Simulation summary

third intermediate in the aqueous cleavage of the Si-N bond of SiF2-NH in the ring SiF2NH(SiH2NH)2 (a cluster model of silicon nitride) by water (helped by H3PO4), 3 further explicit waters, etchant at 1 mol/L, associative path; at this point: adduct by B3LYP-D4/C-PCM → interatomic distance r(Si-N) for the bond to the departing group 1.779 angstrom
amorphous indium gallium zinc oxide with an atomic ratio of In:Ga:Zn = 2:1:1, In atom (with a share of the trapped electrons; neighbours O at 2.18, 2.22, 2.24 and 2.34 Å; nearest metal In at 2.88 Å; 2.0 Å from the defect) at an O vacancy holding one H (charge -1; as H on metal; the missing O was bonded to 3 In and 1 Zn; nearest metals Zn at 1.7 Å, In at 1.9 Å, In at 2.0 Å, In at 2.4 Å and Ga at 3.7 Å) by HSE06 on r2SCAN geometries (remark: such values missed their lab check, which had only other elements; a learned potential made the glass; it may ionize in a larger cell; metals trap two of the electrons, and in HSE06 such forms are almost never as stable as charge +1) → quadrupole coupling constant C_Q of ¹¹⁵In -204 MHz, asymmetry parameter of the nuclear quadrupole interaction 0.44
hafnium zirconate [Pc, #7], defect pair of H in an interstitial position and a F atom occupying an O lattice site, on the O sublattice with 1 Hf and 2 Zr neighbours, average bond length 2.11 Å, total magnetization 1 μB for q = +1 and 0 μB for q = 0, in a metastable structure at q = +1 by HISS + one-dimensional multiphonon theory with HSE06 coupling (remark: one charge is never the lowest (negative U); other routes probably dominate; depends on where the coupling is taken; such values missed their lab check badly, and real capture can be far faster) → direct nonradiative multiphonon electron capture cross section at room temperature, initial charge state +1 1.8e-19 cm²
surface reaction CH3CH2CH2CH(a) → CH3CH2CH2C(a) + H(a) on the Si termination of hexagonal MoSi2(10-11) by harmonic transition-state theory on rev-vdW-DF2 (remark: this method missed its lab check on barriers) → log10 of the forward rate constant in s⁻¹ at 200 °C 5.9, log10 of the forward rate constant in s⁻¹ at 300 °C 7.2, log10 of the forward rate constant in s⁻¹ at 400 °C 8.0, log10(k_rev/s⁻¹) at 300 °C, per site at unit coverages 8.0
fluorinated α-phase Al2O3(0001) with 10.2 F per square nanometre, ligand transfer F* + AlCl(CH3)2 → CH3* + AlFCl(CH3), which hands CH3 to a top Al atom (originally bonded to 2 O and 2 F), 1.37 nm^2 surface supercell by rev-vdW-DF2//r2SCAN+rVV10 (remark: r2SCAN+rVV10 missed its lab check on barriers; a higher saddle may lie on the way; a more strongly bound state lies off this path; the starting site has a lower form) → overall barrier including desorption (largest rise from any state to a later one) 1.12 eV
(111) surface of silicon with one F atop every top-layer Si atom, etch step (*Si)3SiF + Br(g) → (*Si)2SiBrF + *Si• (Br• breaking the Si-Si back bond), 1.15 nm^2 surface supercell by HSE06-D3(BJ)//r2SCAN+rVV10 with a CCSD(T) cluster correction (remark: not checked against measurements; its electronic state is in doubt; without the halogen atom's spin-orbit coupling) → reaction energy from the separated reactants to the product -0.80 eV
1T-hafnium(IV) sulfide [P-3m1, #164], vanadium atom occupying a Hf lattice site by HSE06 → nearest-neighbour V–S distance, charge state 0 2.29 angstrom, off-center distance of the V dopant, charge state 0 0.11 angstrom, nearest-neighbour V–S distance, charge state -1 2.47 angstrom, off-center distance of the V dopant, charge state -1 0.00 angstrom, nearest-neighbour V–S distance, charge state -2 2.54 angstrom, off-center distance of the V dopant, charge state -2 0.00 angstrom
a Si dangling bond (backed by three O) near the interface of SiO2 on Si(001) (model 3), 3.6 Å into the amorphous SiO2 from interface 2, total charge 0, reaction: Si• + HCl → Si-Cl + H by HISS (remark: one path at one site in one model; not checked against measurements) → E(separated products) − E(separated reactants) -0.46 eV
beta-gallium sesquioxide, defect pair of a Fe atom occupying a Ga lattice site and a Be atom occupying a Ga lattice site, charge -1, spin 5/2, on the Ga site with 4 O at a mean 1.84 Å and the Ga site with 6 O at a mean 2.00 Å, about C1 symmetry, nucleus: O with 3 Ga at 1.87 to 2.08 Å and 1 Fe at 2.13 Å, 2.13 Å from the atom with the most spin by PBEsol on HSE06 geometries → Fermi contact hyperfine coupling a_iso of ¹⁷O -10.0 MHz, anisotropic part b of the ¹⁷O hyperfine interaction (A∥ = a_iso + 2b) -2.59 MHz, ¹⁷O quadrupole coupling constant -2.92 MHz, Voronoi spin population of the atom 0.083 electrons
reaction Co(acac)3* → Co(CH3C(O)CHC(CH2)O)(acac)2* + H* on Si-terminated CoSi2(111) precovered with 6.1 H per nm², 1.49 nm² cell, acac: acetylacetonate by rev-vdW-DF2 (remark: this method missed its lab check on clean surfaces' barriers; it binds differently on the clean surface) → ΔETS relative to the clean surface (gas-phase reference for both) 0.27 eV
amorphous oxide of Ga and Zn in the atomic ratio 1:2, Zn atom (bonded to 5 O; 3.45 Å from the defect) at an O vacancy (charge +2; the missing O was bonded to 1 Ga and 2 Zn; nearest metals Zn at 1.8 Å, Ga at 1.9 Å, Zn at 2.2 Å, Ga at 3.1 Å and Zn at 3.4 Å) by HSE06 on r2SCAN geometries (remark: such values missed their lab check; a learned potential made the glass; includes a lasting rearrangement of the glass) → ⁶⁷Zn quadrupole coupling C_Q (eQV_zz/h) 20.7 MHz
bare (100) face of TiN, Ga atom (in C2H6Ga; bonded to 2 C, and to N and Ti of the surface) of the adsorbed product of the step GaMe3 → GaMe2* + Me*, θ = 0.86 nm⁻² by PBEsol ΔSCF on r2SCAN+rVV10 geometries (remark: its lab check passed, but had no case like this; the program warned about the relaxation's electronic state; its calibration, in a metal, may not carry over; the product may have lower forms) → Ga 2p3/2 core-level binding energy relative to EF (calibrated against one experimental peak) 1116.18 eV
HfHI3 + BH3 → HfH2I2 + BH2I (gas-phase ligand exchange) by PW6B95-D3(BJ)//ωB97X-D3(BJ) (remark: not checked against measurements) → ΔHr(T = 298 K) 125.9 kJ mol⁻¹
MgZnO2 [Pmc2_1, #26], P atom occupying a Zn lattice site, chemically ordered alloy, elemental reservoirs (Δμi = 0 for all species) by r2SCAN with HSE06 band edges (remark: an unsure finite-size correction; not checked against measurements) → formation energy (EF = Eg/2) -1.18 eV, favoured charge state with the Fermi energy at the middle of the band gap 3 e
amorphous oxide of In and Ga in the atomic ratio 1:5, Ga atom (bonded to 4 O; 3.63 Å from the defect) at interstitial H (charge -1; as a hydroxyl; nearest metals Ga at 2.2 Å, Ga at 2.3 Å, In at 2.7 Å, Ga at 3.3 Å and Ga at 3.6 Å) by r2SCAN (remark: not checked against measurements; a learned potential made the glass; the structure isn't a minimum in HSE06; it may ionize in a larger cell; metals trap two of the electrons, and in HSE06 such forms are almost never as stable as charge +1; without the cell's charged background, about 0.2 eV higher per unit of positive charge; with the core hole its sign may differ) → initial-state contribution to the Ga 1s binding energy shift from the average over Ga atoms in the defect-free film 0.22 eV, initial-state Ga 1s core-level shift (CLS) from the same atom's binding energy in the pristine structure 0.04 eV
CH3OH* → CH3O* + H* on Rh(111) with 2.5 nm⁻² of preadsorbed N,N'-dimethylacetamidinate, 1.57 nm² cell, Me-amd: N,N'-dimethylacetamidinate by harmonic transition-state theory on RPBE//rev-vdW-DF2 → log10 of the forward rate constant in s⁻¹ at 200 °C 0.7, log10 of the forward rate constant in s⁻¹ at 300 °C 2.6, log10 of the forward rate constant in s⁻¹ at 400 °C 3.9, log10(k_rev/s⁻¹) at 300 °C, per site at unit coverages 6.7
bixbyite diindium trioxide [Ia-3, #206], defect pair of an O-site vacancy and a N atom occupying an O lattice site, spin state with total moment 1 μB for defect charge +2 and 0 μB for defect charge +1, metastable form of the defect at charge +1 by HSE06 (remark: one charge is never the lowest (negative U); the host also self-traps holes; such barriers missed their lab check, and real ones can be far lower) → Marcus-theory energy barrier to hole capture, initial charge +1 0.01 eV
β-Si3N4(0001) passivated by 6.0 NH2 and 6.0 NH per nm², etch step (*N)SiF3 + HCl(g) + H2O(g) → *NH + H2O(g) + SiClF3(g) (HCl breaking the last Si-N back bond, with H2O as the proton's relay; once the site has reacted with 2 HF; the site also has a dative bond), 1.50 nm^2 surface supercell by HSE06-D3(BJ)//r2SCAN+rVV10 (remark: not checked against measurements; other bonds change too; the by-product is still bonded; the reference surface relaxed to a lower form) → final-state energy before desorption, relative to the separated reactants -1.29 eV, total desorption energy of both volatile products 1.31 eV
monoclinic zirconium(IV) oxide [P2_1/c, #14], Cr atom occupying a Zr lattice site, charge -1, spin 3/2, about C1 symmetry, nucleus: Cr with 6 O at 1.93 to 2.23 Å, part of the defect and with the most spin by PBEsol on HSE06 geometries (remark: transition-metal guests' couplings missed their lab check; the orbital term is left out, and may be large) → A_iso(⁵³Cr) 28.4 MHz, ⁵³Cr dipolar hyperfine coupling A_dip (A∥ = A_iso + 2A_dip) -1.31 MHz
pentatitanium trisilicide [P6_3/mcm, #193], solute Zr atoms, chemical potentials bounded by the elemental phases or spontaneous vacancy formation, competing compounds not considered by r2SCAN (remark: this method missed its lab check; this route is in doubt) → equilibrium activation energy for diffusion by the Ti vacancy mechanism, relative to its most stable site (Ti-rich limit) 5.78 eV, activation energy for Ti-vacancy-mediated diffusion at equilibrium under Si-rich conditions, referenced to the most stable site 4.48 eV
Ge(110)–H (one H per surface Ge) after uptake of 17.7 O per nm², 1.36 nm^2 surface supercell by r2SCAN+rVV10 (remark: a rebuilt layer, which a real surface needn't reach) → q_Ge from Bader analysis before modification, averaged over surface Ge that will bond to 4 added O 0.31 e, mean net atomic charge (Bader) after modification, surface Ge with 4 added O neighbours 1.86 e, dbb(Ge–Ge), mean over intact back bonds, before modification, surface Ge bonded to 4 added O 2.435 angstrom, mean d(Ge–Ge) of intact back bonds, post-modification, surface Ge with 4 added O 2.418 angstrom
HCl-assisted H2O2 oxidation of the Si-Si bond of the Si model cluster SiH(SiH3)(OH)-SiH3 in aqueous solution, +3 explicit H2O, [preassociated etchant] = 1 M, stepwise oxidation by LC-ωPBE-D3(BJ)/SMD//B3LYP-D4 (remark: this method missed its lab check) → Δ‡G at 25 °C (greatest increase from the reactants or any preceding local minimum) 116.6 kJ mol⁻¹, base-10 logarithm of the per-bond Eyring rate in s⁻¹ at 25 °C and a pre-associated etchant concentration of 1 mol L⁻¹ -7.6
interstitial O near the HfO2/Ge(001) interface, 5.9 Å into the amorphous HfO2 from interface 1, the upper (001) face of Ge against HfO2, bonded to 3 Hf + 1 O at charge 0, bonded to 3 Hf at charge -2 by HSE06 (remark: one site in one model; one charge is only metastable; includes a wider rearrangement of the stack; the defect moves or rebonds away from this site; its depth differs with its charge; this method missed its lab check) → 0/-2 trap level above the germanium valence band edge -0.08 eV, (0/-2) charge transition level below the CBM of Ge 0.75 eV, thermodynamic charge-state transition energy (0/-2) measured from the valence band top of amorphous HfO2 1.85 eV, E_CBM(a-HfO2) − ε(0/-2) 3.71 eV, -1/-2 trap level above the germanium valence band edge -0.90 eV, (-1/-2) charge transition level below the CBM of Ge 1.57 eV
substitutional Ru at the Σ5(210)[001] symmetric tilt grain boundary in fcc Cu, 0 K tensile test normal to the grain boundary with no lateral cell relaxation, one Ru atom for every 0.14 nm² of boundary, 30-site bicrystal model measuring 3.6 Å in its narrowest direction with a boundary every 12 Å, original gauge length for strain taken as the clean bicrystal's length by r2SCAN (remark: not fully relaxed) → max. cavity radius r_max (to nearest nucleus, ε = 30%) 3.1 angstrom, largest in-plane relative displacement of adjacent atoms at 30% strain 0.4 angstrom
OH-terminated α-cristobalite SiO2(101), 4.9 single SiOH/nm², reaction O-ZnMe* + O3 → O-Zn(OOOMe)* (oxidant's insertion; following O-H* + ZnMe2 → O-ZnMe* + CH4; the grafted Zn is bonded to one O of the surface), periodic surface cell, 1.63 nm² by transition-state theory on rev-vdW-DF2//r2SCAN+rVV10 (remark: not checked against measurements; a spin crossing wasn't calculated; its electronic state is in doubt; one determinant describes ozone poorly; the surface has already gained unpaired spins) → log10[k(100 °C)/s⁻¹], starting from the adsorbed state 11.8, log10[k(200 °C)/s⁻¹], starting from the adsorbed state 11.9, log10[k(300 °C)/s⁻¹], starting from the adsorbed state 11.9, log10[k(400 °C)/s⁻¹], starting from the adsorbed state 12.0
tetragonal SrTiO3(001) in a reconstructed, hydroxylated SrO-terminated form with OH shared between two Sr and lattice OH, after adsorption of 0.8 HF nm⁻², removal of one surface atom as H2O(g), 1.21 nm^2 surface supercell by r2SCAN+rVV10 (remark: not checked against measurements; a rebuilt layer, which a real surface needn't reach; an upper bound) → removal energy of the most easily removed site found, with surface species providing any ligands 0.97 eV
antipolar orthorhombic (Pbca) HfO2 with Ti on 6.25% of the cation sites, clamped to the polar phase's (001) plane at 0% biaxial strain, in its own lowest orientation, one quasi-random Hf30Ti2O64 cell by LDA (remark: not checked against measurements) → total energy relative to the ferroelectric orthorhombic (Pca2_1) film -15.9 meV per formula unit
fluorinated m-HfO2(-111) slab with F coverage of 18.3 nm⁻², one impact of a neutral 25 eV Xe atom, normal incidence, b(F) = 1.14 Å and b(Hf) = 1.30 Å, with F 1.0 Å above and Hf 0.5 Å below the top, Ts = 0 K, taken at maximum projectile force by r2SCAN molecular dynamics (remark: the total energy wasn't well conserved; one trajectory, not a mean) → E_kin of the projectile 6.04 eV
amorphous In-Ga-Zn oxide (In:Ga:Zn = 1:1:2), In atom (bonded to 4 O and 1 H; to 4 O without the defect; 2.21 Å from the defect) at interstitial H (charge -1; as H on metal; nearest metals Ga at 1.6 Å, In at 2.2 Å, Zn at 2.6 Å, Zn at 2.7 Å and Ga at 3.6 Å) by HSE06 on r2SCAN geometries (remark: such values missed their lab check, which had only other elements; a learned potential made the glass; usually not the lowest form at this charge; includes a lasting rearrangement of the glass) → quadrupole coupling constant C_Q of ¹¹⁵In 255 MHz
NiCp(NO) adsorbed on Ni/Si-terminated NiSi(111) precovered with 1.9 (Cp) per nm², 1.54 nm² cell by r2SCAN+rVV10//rev-vdW-DF2 (remark: the same calculation in rev-vdW-DF2 missed its lab check on clean surfaces; the clean surface's cell may differ in width) → change in adsorbate binding energy from the clean surface (positive = weakened, negative = strengthened) 0.27 eV
out-diffusion of O toward the ferromagnetic Ni(111) surface, O overlayer of areal density 4.2 nm⁻² (2 atoms per cell), most weakly held atom rising from its optimal site 2.15 to 4.3 Å beneath the surface to its optimal site no more than 2.15 Å beneath it, remainder left adsorbed by rev-vdW-DF2 (remark: not checked against measurements; not the effective barrier, as the route passes a lower minimum that would trap the atom) → transition-state energy relative to the initial state, excluding zero-point energy 1.07 eV
aqueous cleavage of the Si-O bond of Si(OH)3-OSO2OH (a cluster model of SiO2 in sulfuric acid) by OH⁻ with N(CH3)4⁺, associative route in 1 M pre-associated etchant with 3 extra explicit solvent waters, an alternative to the lowest-lying route located by r2SCAN-D4/SMD//B3LYP-D4 (remark: this method missed its lab check) → Δ‡G at 25 °C (greatest increase from the reactants or any preceding local minimum) 43.9 kJ mol⁻¹